Calculated properties

According to MACE-MPA-0 (machine-learned potential), tetragonal SrCaLa2Rh (P4/mmm, #123) has a bulk modulus K of 34 GPa.
According to PET-MAD-S 1.6 (machine-learned potential), CaPd2As3P (Imm2) has a bulk modulus K of 75 GPa.